Simulation summary

PBE0-D3(BJ) run on the gas-phase reaction Pt(MeCp)(CH3)3 → Pt(MeCp)(CH3) + C2H6 (remark: not checked against measurements; a ground state's spin is unsure) finished: reaction enthalpy at 298 K = 89.8 kJ mol⁻¹, reaction entropy ΔS at T = 298 K and p = 1 bar = 157 J/(mol K)